{"compound": "a free-standing (111) film of 5 cation layers cut from rhombohedral (R3) HfO2", "system": "indexed on a 5.1 × 5.1 × 5.1 Å cell, 1×2 cell, with 1 × (O²⁻ added on the positive face and O²⁻ taken off on the negative face) per 88 Å² cell, faces named by its polarization as cut", "method": "one-shot HSE06 on r2SCAN+rVV10 orbitals and geometries", "remark": "not checked against measurements; the film left that phase as it relaxed, and what it became depends on the search", "excess energy per surface area (mean of both faces, relative to the crystal) [J/m²]": 0.807, "energy relative to the bulk monoclinic (P21/c) phase [meV per cation]": 432.8}
{"compound": "polar o-phase (Pca21) ZrO2 (011) film with 8 layers of metal ions and vacuum on both sides", "system": "polar axis c, with 3 HF taken up on each face per 38 Å² cell", "method": "LDA on r2SCAN+rVV10 geometries", "remark": "not checked against measurements; includes the effect of the field from its faces' net charge", "excess energy per surface area (mean of both faces, relative to the crystal and free HF at 0 K) [J/m²]": -0.935, "energy relative to the bulk monoclinic (P21/c) phase and free HF at 0 K [meV per cation]": -235.8}
{"compound": "unsupported (201) nanosheet comprising 3 cationic layers of antipolar Pbca-Hf0.5Zr0.5O2", "system": "indexed on a 10.0 × 5.2 × 5.1 Å cell, Hf and Zr in alternate planes, bare", "method": "r2SCAN+rVV10", "remark": "not checked against measurements; the film left that phase as it relaxed, and what it became depends on the search", "excess energy per surface area (mean of both faces, relative to the crystal) [J/m²]": 1.698, "energy relative to the bulk monoclinic (P21/c) phase [meV per cation]": 1339.7, "magnitude of the difference between its faces' vacuum levels [eV]": 0.04}